First-principles data

formula, space group, case, method, remark, result
Zn2Cu4Y, "I4/mmm, tetragonal", "(001) biaxial strain, ε = +2.25%", DFT-PBEsol, -, computed E_g 0.00 eV
hexagonal GaP, -, -, DFT-PBEsol, -, energy difference ΔE with respect to the zincblende phase 8.13 meV per atom
CdHg3ZnS5, Imm2, at 2 GPa, DFT-r2SCAN, -, computed E_g 0.56 eV
Nb4V2C3, "P-3m1, trigonal", -, PET-OMAD-S (machine-learned potential), -, volume per atom 12.8 Å^3/atom
SnHfPb2O6, "Imm2, orthorhombic", -, PBEsol+U, -, "direction-averaged optical dielectric constant 5.615; n_avg (long-wavelength limit, mean over directions) 2.369"
Y2N, R-3m, -, r2SCAN-L, -, average DOS within approximately ±0.2 eV of the Fermi level 0.929 states/eV per atom
Sc2YN, "R-3m, rhombohedral", -, DFT-PBEsol, -, "minimum optical phonon frequency ω_min at the Γ point (imaginary modes negative) 49.05 cm^-1; basal-plane resistivity due to electron-phonon scattering at 300 K 117.7 micro-ohm cm; ρ_c (phonon-limited, 300 K) 188.0 micro-ohm cm; electron-phonon coupling strength λ 0.913; electron mean free path at 300 K 1.607 nm"
PbSnSeTe, "P4/nmm, tetragonal", -, rVV10, -, maximum zone-centre vibrational frequency of the computational cell 113.7 cm^-1
Al8Zr3Y, "R3m, rhombohedral", -, optB88-vdW, -, volume per atom 18.6 Å^3/atom
HgPtCl6, C2/m, -1.5% uniaxial strain along [001], MACE-MPA-0+D3(BJ) (machine-learned potential), without LO-TO splitting, highest Γ-point phonon frequency 336 cm^-1
Ga4BaSi3, "P4/mmm, tetragonal", -, DFT-HSE06, -, E_form -0.11 eV atom⁻¹
CaSr2O3, "P-3m1, trigonal", -, DFT (LDA), -, hole conductivity effective mass (directional harmonic mean) 0.816 mₑ; modulus of rigidity (Hill average) 68.27 GPa; VRH-averaged elastic modulus E 169.8 GPa; C11 194.8 GPa; C12 64.24 GPa